Simulation summary

CuIn2Al2F15 (space group P21/c, no. 14) by r2SCAN+rVV10 => formation energy from the elements -3.02 eV per atom
Hf2N2Po (space group P-4m2, no. 115) by r2SCAN => formation energy from the elements -1.48 eV per atom